Calculated properties

## monoclinic ZrO2 (P21/c), (001) surface plane, thickness t = 10.4 Å
DFT-PBE results
CBM depth below vacuum: 3.4 eV
measured: ZrO2 (phase not stated): electron affinity = 2.5 eV

## cubic Mg3P2
DFT (LDA) results
formation energy per atom: -0.7 eV atom⁻¹
measured: formation enthalpy = -464.6 kJ/mol (298 K, relative to white phosphorus)

## GaBP2 (P3m1), (11-20) surface, 5.2 Å film
DFT-PBEsol results
ionisation energy: 5.3 eV

## Ge5Si3 (Cm), neutral Ge vacancy (site 1 of 5), 32-atom cell, Si-rich
DFT-PBEsol results
remark: doubtful
ΔE_f: 2.5 eV

## Cd2HgSTe2 (Imm2), (010) surface plane, thickness t = 8.9 Å
HSE06@PBE results
theoretical E_gap: 1.4 eV

## Ba2NbTiO6 (P4/mmm), V_Ba^×, supercell size: 30 atoms
DFT-PBEsol results
DOS near E_F (about ±0.4 eV): 0.116 states/eV per atom

## ordered Ta0.5Nb0.5 (Cmmm)
DFT-PBE results
DOS near E_F (about ±0.2 eV): 1.381 states/eV per atom
⟨v_F⟩: 5.440 10⁵ m/s

## Si3C (R-3m), S_C, sublattice concentration 1/8
DFT (r2SCAN) results
DOS near E_F (about ±0.4 eV): 0.094 states/eV per atom

## Zr2As3Se (P4mm), V_As^× (8-fold site), 24-atom cell, μ_i = μ_i(pure element)
DFT-PBE results
ΔE_f: 0.5 eV

## PtNi6 (C2/m), (100) surface plane, thickness t = 9.9 Å
DFT (LDA) results
workfunction: 5.1 eV

## VTaO4 (Cmmm), (010) surface plane, thickness t = 13.3 Å
DFT-PBEsol results
nearest-neighbor distance averaged over all atoms: 1.946 Å
film thickness (nucleus to nucleus): 12.67 Å
shortest interatomic contact: 1.870 Å

## Ni2B (I4/mcm)
DFT-PBEsol results
DOS near E_F (about ±0.2 eV): 0.625 states/eV per atom

## pyrite PdSe2, V_Pd^×, supercell size: 24 atoms
DFT-PBE results
DOS near E_F (about ±0.4 eV): 0.565 states/eV per atom

## GeO2 (I41/amd), N substituting for O, 1 in 20
DFT-PBE results
net spin magnetic moment per cell: 0.999 μ_B
maximum site-projected spin moment: 0.567 μ_B

## Li16Nb2N8O (R-3), O_i^×, 27-atom cell, μ_i = μ_i(pure element)
DFT (LDA) results
remark: doubtful: it includes the strain energy of another functional's geometry
ΔE_f: -1.1 eV

## HfVN2 (P-6m2), (11-20) surface plane, thickness t = 5.9 Å
DFT-PBE results
workfunction: 3.7 eV

## orthorhombic SnS (Pnma), (010) surface plane, thickness t = 8.0 Å
PBE+rVV10L results
CBM depth below vacuum: 4.1 eV
measured: SnS (Pnma): electron affinity = 3.65 eV (single crystal, 300 K, XPS and IPES)

## LiI, (110)-oriented slab, roughly 10 angstroms thick
HSE03 results
theoretical E_gap: 4.3 eV

## Cs3RbF4 (Pm-3m)
DFT (r2SCAN) results
formation energy per atom: -2.9 eV atom⁻¹

## PtGa (P213), Si substituting for Ga, 1 in 16
MACE-MPA-0 (machine-learned potential) results
substitution energy: 0.3 eV

## ordered CdSe0.5Te0.5 (P3m1)
PET-OMat-S (machine-learned potential) results
V/N: 33 Å³/atom

## ordered In0.5Al0.5Sb (R3m), Hg_Al, sublattice concentration 1/7
DFT-PBEsol results
remark: doubtful
substitution energy: 0.6 eV

## Ta2NbN3 (Imm2), (010) surface, 9.0 Å film
MACE-MPA-0 (machine-learned potential) results
surface energy per unit area: 2.2 J m⁻²

## ZnSiSb2 (R3m), (11-20) surface plane, thickness t = 10.7 Å
DFT-PBEsol results
theoretical E_gap: 0.0 eV